Simulation summary

[AFQMC] BiK2SbO4 (#5): atomization energy per atom = 3.836 eV per atom
[AFQMC] SrSnS2 (strontium tin sulfide) (#38): atomization energy per atom = 4.250 eV per atom
[AFQMC] AgGaSe2 (silver gallium selenide) (#115): atomization energy per atom = 3.259 eV per atom [experiment: AgGaSe2 (I-42d): cohesive energy 3.651 eV per atom (mass spectrometry)]
[AFQMC] SiH4 (silane) (#217): atomization energy per atom = 2.856 eV per atom
[AFQMC] SrBaSbI (#160): atomization energy per atom = 3.530 eV per atom
[AFQMC] CO2 (carbon dioxide) (#136), P41212 before optimization: atomization energy per atom = 5.692 eV per atom
[AFQMC] CsAsH4 (#5): atomization energy per atom = 2.191 eV per atom
[AFQMC] BiInTe3 (bismuth indium telluride) (#160): atomization energy per atom = 2.773 eV per atom
[AFQMC] MgS (magnesium sulfide) (#63): atomization energy per atom = 3.864 eV per atom [experiment: MgS (Fm-3m): cohesive energy 185 kcal/mol (six-coordinate structure)]
[AFQMC] BaAs (barium arsenide) (#187): atomization energy per atom = 3.618 eV per atom
[AFQMC] BaSrO2 (P4/mmm): atomization energy per atom = 5.109 eV per atom
[AFQMC] COTe (#160): atomization energy per atom = 4.321 eV per atom
[AFQMC] RbCl (rubidium chloride) (#160): atomization energy per atom = 3.299 eV per atom [experiment: RbCl (Fm-3m): cohesive energy 152.4 kcal/mol]
[AFQMC] In2CS (#115): atomization energy per atom = 3.873 eV per atom
[AFQMC] SiH3Cl (monochlorosilane) (#36): atomization energy per atom = 3.029 eV per atom
[AFQMC] KBaSb (potassium barium antimonide) (#216): atomization energy per atom = 2.805 eV per atom